DFT results

According to r2SCAN+rVV10, amorphous Ge47As8Se45 (remark: a learned potential made the glass) has an electronic dielectric constant of 12.2 and a static dielectric constant of 22.5.
At the r2SCAN+rVV10 level, glassy Si23.1Mg17.1B2.6O37.2N20 (remark: a learned potential made the glass) shows an electronic dielectric constant of 3.03 and a static dielectric constant of 7.84.
At the r2SCAN+rVV10 level, glassy Ba-doped TiO2 (18 cation % Ba) (remark: a learned potential made the glass) shows an electronic dielectric constant of 4.73 and a static dielectric constant of 29.1.
According to r2SCAN+rVV10, glassy Hf-Ti-Al-Si-O (cation ratio Hf:Ti:Al:Si = 57:24:11:8) (remark: a learned potential made the glass) has an electronic dielectric constant of 4.28 and a static dielectric constant of 18.6.
According to r2SCAN+rVV10, glassy B0.385C0.615:H (9 at.% H, density 2.450 g/cm³) (remark: a learned potential made the glass) has an electronic dielectric constant of 13.3 and a static dielectric constant of 18.3.
According to r2SCAN+rVV10, glassy B-doped SiO2 (19 cation % B) (remark: a learned potential made the glass; the cells have voids) has an electronic dielectric constant of 2.11 and a static dielectric constant of 3.60.
At the r2SCAN+rVV10 level, glassy Si-P-Mg-K-O (cation ratio Si:P:Mg:K = 75:11:8:6) (remark: a learned potential made the glass) shows an electronic dielectric constant of 2.18 and a static dielectric constant of 4.58.
At the r2SCAN+rVV10 level, amorphous Al51La33Ta16 oxide (remark: a learned potential made the glass) shows an electronic dielectric constant of 3.56 and a static dielectric constant of 15.6.